Computed values

According to scalar-relativistic PBE0, the isolated neutral Y–Ru diatomic system (lowest electronic state found, head-on collision, by centre-of-mass energy) (remark: not checked against measurements) has a distance of closest approach (at 1 eV) of 1.657 Å, a distance of closest approach (at 3 eV) of 1.607 Å, a distance of closest approach (at 10 eV) of 1.495 Å, a distance of closest approach (at 30 eV) of 1.335 Å, a distance of closest approach (at 100 eV) of 1.115 Å and a distance of closest approach (at 300 eV) of 0.903 Å.
According to rev-vdW-DF2//r²SCAN+rVV10, the removal of one surface atom as CuI(g) on I-covered Cu(100) at a coverage of 1.0 I atoms/nm², starting from the clean surface (1.01 nm² cell) (remark: not checked against measurements; an upper bound) has a removal energy (at the easiest site found, with any ligands taken from the surface) of 4.06 eV.
According to DLPNO-CCSD(T)/CBS//B3LYP-D4 plus ωB97M-V/SMD solvation, the rupture of the Si–N linkage upon HF2⁻ attack on Si(NH2)2(OH)–NH2 (a molecular model of silicon nitride) in aqueous media (3 further explicit waters, etchant at 1 mol/L, associative path) (remark: this method missed its lab check; ωB97M-V's Si-N barriers are far below those from measured etch rates) has a Gibbs energy barrier at 25 °C (largest rise from the reactants or any minimum reached first) of 40.4 kJ/mol and a log10 of the Eyring rate per bond in s⁻¹ (25 °C, 1 mol/L of etchant) of 5.7.
According to harmonic transition-state theory on RPBE//rev-vdW-DF2, the Co(CO)3* fragmentation step giving Co(CO)2* + CO* on a CoSi2(110) slab with an Co/Si mixed termination has a log10 of the forward rate constant in s⁻¹ (200 °C) of 9.9, a log10 of the forward rate constant in s⁻¹ (300 °C) of 10.4, a log10 of the forward rate constant in s⁻¹ (400 °C) of 10.8 and a log10 of the backward rate constant in s⁻¹ (300 °C, per site at unit coverages) of 6.6.
According to rev-vdW-DF2//r²SCAN+rVV10, the reaction SiF4(g) → SiF3* + F* (dissociative adsorption; the two halves go to the two atoms of one dimer) at whichever two nearby dimer atoms give the lowest path (bare Si and bare Si) on clean silicon (001) surface with a 2×1 reconstruction (2.36 nm² cell) (remark: not checked against measurements) has an adsorption energy before reaction (negative if bound) of -0.27 eV and a reaction energy (from the separated reactants to the product) of -1.68 eV.
According to GGA-PBEsol, migration of the Cu(Ir)–V(Ir) pair in fcc iridium (Fm-3m) (path: the lowest for long-range travel) has a migration barrier of 2.41 eV.
According to ωB97X-D3(BJ), the product complex of the gas-phase reaction Si(CH3)2(N(CH3)2)2 + SiH(OSiH3)3 → SiH(CH3)2(N(CH3)2) + Si(OSiH3)3(N(CH3)2) (singlet; second reactant: a molecular model of a hydride; surface modeled: silica) has an entropy at 298 K and 1 bar relative to the separated reactants of -185.7 J/(mol K) and a total Hirshfeld charge on the first reactant's atoms of 0.07 e.
At the ωB97M-V//ωB97X-D3(BJ) level, the RhBr2 + Cl⁺ dissociation channel of isolated RhClBr2⁺ (remark: not checked against measurements; a ground state's spin is unsure; the ion may have a lower form) shows a dissociation energy at 0 K of 5.21 eV.